{"formula": "dissociative electron attachment to gas-phase CuCl(PF3) yielding Cl⁻ and Cu(PF3)", "xc": "ωB97M-V//ωB97X-D3(BJ)", "remark": "not checked against measurements", "thermochemical threshold energy at 0 K [eV]": 1.41}
{"formula": "t-ZrO2 (space group P42/nmc) with 6.25% Ge placed in adjacent cation planes in turn, the planes perpendicular to b of the polar phase", "case": "Zr30Ge2O64 cell at its equilibrium lattice parameters", "xc": "LDA", "remark": "the same calculation in r2SCAN+rVV10 missed its lab check", "mean static permittivity (at fixed strain)": 30.7, "lowest principal static permittivity (at fixed strain)": 27.9, "middle principal static permittivity (at fixed strain)": 28.0, "highest principal static permittivity (at fixed strain)": 36.3}
{"formula": "a-Si3N4 surface bearing 4.3 NH2 groups and 4.3 NH groups per nm²", "case": "reaction [C2H3O2]* + Hf(OtBu)4 → OtBu* + [C2H3O2]Hf(OtBu)3 (Hf(OtBu)4 = tetrakis(tert-butoxo)hafnium) at a full inhibitor layer of acetic acid (bound by AcOH + NH2* → C2H3O2* + NH3; 4.3 per nm²), less one molecule per cell,, in-plane cell area 1.16 nm²", "xc": "HSE06-D3(BJ)//r²SCAN+rVV10", "remark": "not checked against measurements; an unconfirmed saddle; its edge-sharing tetrahedra may be unusually reactive; one patch of a glass that a learned potential made; the slab has a lower form", "transition-state energy (relative to the separated reactants) [eV]": 2.19}
{"formula": "CH3N(CH2)CH2CH2N(CH3)CH3(ads) → CH3N(CH2)CH2CHN(CH3)CH3(ads) + H(ads) on CoSi(100) with mixed Co/Si termination", "xc": "harmonic transition-state theory on rev-vdW-DF2", "remark": "this method missed its lab check on barriers", "log10 of the forward rate constant in s⁻¹ (200 °C)": 5.2, "log10 of the forward rate constant in s⁻¹ (300 °C)": 7.0, "log10 of the forward rate constant in s⁻¹ (400 °C)": 8.2, "log10 of the backward rate constant in s⁻¹ (300 °C, per site at unit coverages)": 7.0}
{"formula": "Ga2O3 (amorphous)", "case": "Ga atom (bonded to 4 O; 2.71 Å from the defect) at interstitial H (charge +1; as a hydroxyl; nearest metals Ga at 2.4 Å, Ga at 2.5 Å, Ga at 2.6 Å, Ga at 2.7 Å and Ga at 3.2 Å)", "xc": "r²SCAN", "remark": "not checked against measurements; a learned potential made the glass; without the cell's charged background, about 0.2 eV higher per unit of positive charge; with the core hole its sign may differ", "initial-state Ga 1s binding-energy shift (relative to its element's mean in the defect-free film) [eV]": 0.20, "initial-state Ga 1s binding-energy shift (relative to the same atom without the defect) [eV]": 0.23}
{"formula": "Ga and Gd co-doped wurtzite AlN (8.33% and 8.33% of cation sites, respectively)", "case": "zero stress, single Al40Ga4Gd4N48 SQS, monodomain state", "xc": "r²SCAN+rVV10", "remark": "this method missed its lab check", "piezoelectric constant d33 [pm/V]": 6.1, "piezoelectric constant d31 [pm/V]": -2.6, "piezoelectric constant d15 [pm/V]": -3.8, "piezoelectric constant d33,f of a clamped film (along c) [pm/V]": 4.39}
{"formula": "gas-phase reaction WF5I → WF5 + I", "xc": "ωB97M-V//PBE0-D3(BJ)", "remark": "unsure, as CCSD(T) disagrees", "bond dissociation enthalpy at 298 K [kJ/mol]": 137.2, "Gibbs energy of reaction at 298 K and 1 bar [kJ/mol]": 91, "Gibbs energy of reaction at 500 K and 1 bar [kJ/mol]": 59, "Gibbs energy of reaction at 700 K and 1 bar [kJ/mol]": 29}
{"formula": "Cu_i in amorphous HfAl2O5", "case": "midgap Fermi level", "xc": "PBEsol on r²SCAN geometries", "remark": "not checked against measurements; a learned potential made the glass", "most stable charge state [e]": 1}